Computed values

PBE0-1/3 run on Ba2AuAs (space group Fm-3m) finished: average volume per atom = 31.9 A^3/atom
HISS run on Re2SSeTe2 (space group P-1), sheet, 3 layers finished: conduction band minimum below the vacuum level = 4.02 eV
r2SCAN+D3(BJ) run on CaCl2 (space group P42/mnm), (101) surface, 10.4 Å film finished: calculated E_gap = 5.84 eV; vs experiment: bulk CaCl2 (Pnnm): band gap = 10.5 eV (single crystal, XPS and quantum yield)
r2SCAN+SOC run on Au₆PdMg₂ (010) (space group C2/m), thickness t = 5.9 Å (remark: doubtful: it includes the strain energy of another functional's geometry) finished: surface energy γ = 1.26 J m⁻²